DFT results

At the DFT (PBEsol) level, tetragonal BaAu₂InSn [I-4m2] shows an incompressibility of 67 GPa.
According to DFT (PBEsol), trigonal Mg₃AgCu₂ [P-3m1] has an incompressibility of 75 GPa.